Calculated properties

Y₃LuAl₄ [Im-3m] | r2SCAN-L | formation energy -0.43 eV/atom
Gd2B [R-3m] | PBEsol+SOC | density of states within about 0.2 eV of the Fermi level 1.479 states/eV per atom | largest spin moment on one atom 6.912 μB | largest orbital moment on one atom, in size 0.030 μB
TaAg₂Cu₃ [P4mm], under 4 GPa pressure | GGA-PBEsol (remark: without LO-TO splitting) | highest zone-center phonon frequency 240 cm-1
CdMg₂ZnSeTe₃ [Amm2] | r²SCAN | volume 31.0 Å³/atom
Zr₂N [Pnnm] | HSE | density of states within about 0.4 eV of the Fermi level 0.354 states/eV per atom
Y6Co4NiPd [I4/mmm] | r²SCAN | formation energy -0.30 eV/atom
VPbO₂ [R-3m], +3% [1-100] uniaxial strain | HSE | net magnetic moment 0.49 μB/atom
Ag₂CdI₄ [P-42m] | GFN1-xTB (tight binding) | elastic Debye temperature 106.6 K